Computed values

formula  system  method  remark  stacking energy relative to AbC AbC [meV per unit cell]  vertical separation between the closest atomic planes of neighboring layers [Å]
bilayer of BiTeCl (Cl-Bi-Te from the bottom) on BiTeCl (Te-Bi-Cl from the bottom) midway between AbC AbC and AbC BcA stacking  atomic planes listed from the bottom, A/B/C for anions and a/b/c for cations  LDA  not checked against measurements  16.45  2.747